Computed values

β polymorph of Si₃N₄ with 6.0 OH and 6.0 NH per nm² on its (0001) facet, one impact of a neutral 25 eV Ar atom, incident along the normal, on a line that passes 1.51 Å from H 1.1 Å above the top and 0.44 Å from H 0.5 Å above the top, slab at 0 K, at the moment of the greatest force on the projectile by r²SCAN (remark: not checked against measurements; one trajectory, not a mean) => potential energy relative to the slab at rest and the projectile at infinity 9.90 eV
InAlP₂ (P-4m2), Ptᵢ defect by DD-RSH-CAM => d_min(Pt–P), q = +2 2.16 Å, d_min(Pt–P), q = +1 2.24 Å, d_min(Pt–P), q = 0 2.35 Å
Si(100)-(2×1), with one H on each dimer atom, C atom (in C5H5Ni; bonded to H, 2 C and Ni; one of 5 alike) of the adsorbed product of the step Si-H* + NiCp2 → Si-Ni(C5H5)* + CpH, coverage 0.85 per nm² by r2SCAN on r2SCAN+rVV10 geometries (remark: the product may have lower forms; less sure, as electrons probably drifted into a level that the hole pulls down) => final-state Bader charge of C, including the core-hole charge -1.21 e, screening electrons gained by the adsorbate with the core hole (Bader count, which overstates charge transfer) 0.49
α-GaN, Nᵢ-In_Ga complex, net spin 1 μB at charge +2 and 2 μB at charge +1 by DD-r2SCAN (remark: the pair isn't bound at some charges; such values missed their lab check) => 0 K emission peak width (FWHM) for capture of a CBM electron by the +2 charge state 0.52 eV
Sc-doped antipolar orthorhombic Pbca Hf₀.₅Zr₀.₅O₂ with 12.5% Sc on the cation sites and 3.12% charge-compensating O vacancies on the O sites, clamped to the polar phase's (001) plane at -2% biaxial strain, in its own lowest orientation, one quasi-random Hf14Zr14Sc4O62 cell by r2SCAN+rVV10 => mean Bader charge on Sc atoms 2.12 e, mean Bader charge on Hf atoms 2.72 e, mean Bader charge on Zr atoms 2.68 e, mean Bader charge on O atoms -1.36 e
otherwise clean Si(001)-(2×1) surface whose top layer is Ge, reaction Ga(C2H5)2* → GaC2H5* + H* + C2H4(g) (β-hydride elimination; the group's β H atom goes to a surface Ge atom that is three or more bonds from its site) at the two atoms of one dimer (Ge-Ga(C2H5)2 and Ge-H), 2.36 nm² cell by r2SCAN+rVV10 (remark: the surface rearranged as it relaxed) => zero-point vibrational energy correction to the activation barrier -0.13 eV, zero-point correction to the reaction energy to the separated products -0.15 eV
bond-breaking step CH₂CCHCC* → CH₂CCH* + C2* on η2-CuAl(001) (b < c < a) terminated in Al/Cu by harmonic transition-state theory on rev-vdW-DF2 (remark: this method missed its lab check on barriers; the surface itself rearranges) => log10 of the forward rate coefficient in s⁻¹ at 200 °C -5.4, log10 of the forward rate coefficient in s⁻¹ at 300 °C -2.3, log10 of the forward rate coefficient in s⁻¹ at 400 °C 0.0, lg(k_rev/s⁻¹) at 300 °C, site-normalised, unit coverages 3.7
a-In-Ga-O (cation ratio In:Ga = 1:2), O atom (bonded to 1 In and 2 Ga; 3.33 Å from the defect) at an O vacancy (charge 0; the missing O was bonded to 1 In and 3 Ga; nearest metals Ga at 1.6 Å, Ga at 1.7 Å, Ga at 2.3 Å, In at 2.7 Å and Ga at 3.2 Å) by r²SCAN (remark: not checked against measurements; a learned potential made the glass; with the core hole its sign may differ) => ΔEB(O 1s, initial state) with respect to the pristine-film O average -0.17 eV, initial-state contribution to the O 1s binding energy shift, referenced to the same atom with no defect present 0.03 eV
gaseous ZrCl4(OMe2), name: tetrachloro(dimethyl ether)zirconium by G0W0@ωB97X-D3(BJ)//ωB97X-D3(BJ) (remark: not checked against measurements) => ionisation energy of occupied level 19, counted from the highest, degenerate levels grouped 24.7 eV, ionisation energy of occupied level 20, counted from the highest, degenerate levels grouped 33.5 eV, ionisation energy of occupied level 21, counted from the highest, degenerate levels grouped 38.6 eV
C transport along the coincidence interface of Cu(111) with α-Al₂O₃(0001), Al-terminated, matched at 13:4 surface cells, rotated by 13.9°, Al2O3 strained by -4.2% and -4.2% by r²SCAN (remark: this method missed its lab check; an idealized interface; the cell's two interfaces act on each other across the thin layer) => C interstitial migration barrier along [-101] 0.77 eV, C interstitial migration barrier along [1-21] 0.77 eV
amorphous 1:1:2 indium-gallium-zinc oxide, O atom (bonded to 2 Ga and 1 Zn at 1.89 to 1.93 Å), defect-free, quenched sample 8 by HSE06 on r2SCAN geometries (remark: such values missed their lab check; a learned potential made the glass) => ¹⁷O quadrupolar coupling constant C_Q 3.54 MHz
isolated slab with 8 metal-atom layers built from bulk P42/nmc HfO₂ in the (112) orientation, indexed on a 3.6 × 3.6 × 5.2 Å cell, with 1 NH3 taken up on each face per 36 Å² cell by r2SCAN+rVV10 (remark: not checked against measurements; it may have no barrier to the lower form; sensitive to the arrangement of H; only metastable) => interplanar spacing of cation planes 7 and 8, indexed from the surface with the higher vacuum energy level 1.649 Å